formula & symmetry & case & theory & remark & result \\
\hline
Br⁻ + BHBr⁺ ion-pair channel of gas-phase BHBr2 under electron impact & - & - & CCSD(T)//ωB97X-D3(BJ) & not checked against measurements & 0 K thermochemical threshold energy 8.53 eV \\
hydroxylated α-Al2O3(0001) surface with 15.3 bridging OH groups per nm² & - & surface O atom (bonded to 2 Al, and to Zn of the adsorbate; accepting an H bond from O; 0.1 Å below the adsorbate-free surface's top heavy atom) beside the adsorbed product of the step O-H* + ZnEt2 → O-ZnEt* + C2H6, at a coverage of 0.73/nm² & r²SCAN+rVV10 & the product may have lower forms & shortest O-Al bond distance 1.77 Å; max. O-Al bond distance 1.87 Å; O–Zn bond length to the adsorbate 1.85 Å; acceptor···H separation in the H bond accepted from O–H 2.04 Å \\
dissociation of aqueous [Ru(C6H5O2)(H2O)4]²⁺ into [Ru(C6H4O2)(H2O)4]⁺ and H⁺ & - & ligand, in any protonation state: catecholate & ωB97M-V/C-PCM//B3LYP-D4 with no outer waters and a literature proton hydration energy & the same calculation in ωB97M-V/SMD missed its lab check & pK_a at 25 °C -8.0 \\
loss of one H atom from adsorbed C2H5 to the Mo(321) surface, leaving CH3CH* and H* & - & - & optB88-vdW//rev-vdW-DF2 & the same calculation in rev-vdW-DF2 missed its lab check & activation barrier relative to the adsorbed reactant 0.91 eV \\
magnesium and hafnium co-doped zinc blende GaN, 12.5 at.% Mg and 12.5 at.% Hf on the cation sublattice & - & zero pressure, one Ga36Mg6Hf6N48 SQS & r²SCAN+rVV10 & - & effective CN of Ga 4.0; average first-shell bond length of Ga 1.955 Å; effective CN of Hf 4.0; average first-shell bond length of Hf 2.036 Å; effective CN of Mg 4.0; average first-shell bond length of Mg 2.055 Å \\
amorphous InGaZnO4 (cooled at 3 K/ps) & - & O atom (neighbours Ga at 1.99 Å (which has 5 O), Ga at 2.15 Å (6 O), In at 2.22 Å (6 O), In at 2.28 Å (5 O); 2.72 Å from the defect) at an O vacancy (charge +1; the missing O was bonded to 3 In and 1 Zn; nearest metals In at 2.1 Å, Zn at 2.2 Å, In at 2.6 Å, In at 3.1 Å and In at 3.3 Å) & HSE06 on r²SCAN geometries & a learned potential made the glass; it may ionize in a larger cell; this form is never the stable one in HSE06 & s-orbital spin population in the atom's PAW sphere 0.007 electrons; p-orbital spin population in the atom's PAW sphere 0.026 electrons \\
antipolar orthorhombic (Pbca) ZrO2 with Y on 12.5% of the cation sites and compensating vacancies on 3.12% of the O sites, with the dopants filling adjacent cation planes in turn, normal to the polar phase's c axis & - & stress-free, Zr28Y4O62 cell & HSE06 on r²SCAN+rVV10 geometries & not checked against measurements; the polar phase is strongly distorted & relative energy (polar Pca2_1 phase = 0) 0.4 meV per formula unit \\
reaction of adsorbed WCl6 with adsorbed H to form adsorbed WCl5 and adsorbed HCl on the Si-terminated (112) surface of WSi2 in the tetragonal structure & - & - & r²SCAN+rVV10//rev-vdW-DF2 & the same calculation in rev-vdW-DF2 missed its lab check; only an estimate, as no saddle converged & energy barrier measured from the isolated adsorbed reactants 1.33 eV \\
GeH4 on fluorinated β-phase Ga2O3(010) with terminal and bridging F densities of 2.9 and 8.7 nm⁻² & - & non-dissociative adsorption, θ = 0.73 nm⁻² & r²SCAN+rVV10 & the surface is metastable, as it has a lower form & adsorbate net charge from Bader analysis 0.18 e; change in vacuum level on adsorption -0.63 eV \\
the intermediate in the aqueous cleavage of the In-O bond of In(OH)2(H2O)-OGa(OH)2(H2O) (a cluster model of an oxide of In, Ga, Zn or Sn, such as IGZO or ITO) by HF with H3O⁺ & - & 3 further explicit waters, etchant at 1 mol/L, its parts already together, a path on which the metal first binds the new group; at this point: with the bond whole and a new group other than water on the metal & ωB97M-V/SMD//B3LYP-D4 & - & In–O(leaving group) Wiberg bond index 0.37; net atomic charge of the indium centre from intrinsic atomic orbitals 1.65 e; IAO-derived partial atomic charge on the O being displaced -0.87 e; Wiberg bond order of the new In–F bond 0.47 \\
Si-terminated NiSi2(111) with an adsorbed N atom & - & - & r²SCAN+rVV10//rev-vdW-DF2 & the same calculation in rev-vdW-DF2 missed its lab check & formation energy relative to NH3(g) and H2(g) 1.75 eV \\
CHNH2* → NH2* + CH* on Al-terminated RuAl(100) & - & - & rev-vdW-DF2 & this method missed its lab check & activation barrier relative to the adsorbed reactant 0.64 eV \\
indium zinc oxide (amorphous, 5 In per 1 Zn) & - & Zn atom (neighbours O at 1.87, 1.95, 2.01 and 2.08 Å; nearest metal In at 2.97 Å), defect-free quenched configuration #2 & r²SCAN ΔSCF & not checked against measurements; a learned potential made the glass & XPS chemical shift ΔEb of the Zn 2p level relative to its mean in the defect-free film -0.31 eV \\
MeSH adsorbed on Ir(111), with a quarter layer of O in fcc hollows (2×2) & - & non-dissociative adsorption, θ = 0.98 nm⁻² & r²SCAN+rVV10 & - & energy cost of deforming the surface to its adsorbed geometry 0.14 eV; distortion energy of the adsorbate, E_dist,ads 0.02 eV; adsorbate-slab interaction energy, excluding deformation energies -1.97 eV; nonlocal vdW term of the adsorption energy -0.37 eV; ΔZPE_ads 0.07 eV; highest harmonic wavenumber of the adsorbate 3155 cm-1 \\
the reaction AlH3(N(CH3)3)* → AlH3* + N(CH3)3* on Al-terminated γ-TiAl(110) & - & - & r²SCAN+rVV10//rev-vdW-DF2 & the same calculation in rev-vdW-DF2 missed its lab check; the slab's lower magnetic state isn't used & activation barrier relative to the adsorbed reactant 1.14 eV; ETS − E(gas-phase reactant) -1.02 eV \\
CuAl2 & I4/mcm & Ru-on-Al substitution (Ru_Al) & PBEsol + defect scattering theory & not checked against measurements & average residual resistivity per at.% over crystal directions, dilute limit 16.1 μΩ cm per at.% \\